Calculated properties

a stack of 3 WSe2 monolayers arranged AbA, BcB, CaC from bottom to top (stacking written from the bottom layer up, anion sites capitalized, field D/ε0 applied normal to the layers, positive toward the top, no relaxation in the field, top vacuum referenced to bottom vacuum after subtracting the applied potential ramp) was studied in r2SCAN+rVV10 (remark: not checked against measurements), where its electrostatic potential step Δφ at 2 V/nm equals 3232.1 mV.
Within B2GP-PLYP-D3(BJ)//ωB97X-D3(BJ), the gas-phase dissociative ionization e⁻ + SiCpCl3 → SiCl3 + Cp⁺ + 2 e⁻ (remark: not checked against measurements) is found to have a reaction threshold energy from thermochemistry at 0 K of 11.42 eV.
Within ωB97M-V//ωB97X-D3(BJ), the gas-phase dissociation Sr(allyl)⁻ → Sr + allyl⁻ (remark: not checked against measurements) is found to have a 0 K dissociation energy of 1.81 eV.
Rh(CH2CHCH2)(CH2CHCH)* dissociation into Rh(CH2CHCH2)* and CH2CHCH* on Rh(111) was studied in rev-vdW-DF2 (remark: this method missed its lab check; the saddle has no imaginary mode on a rigid slab), where its forward activation barrier from the adsorbed reactant equals 0.40 eV.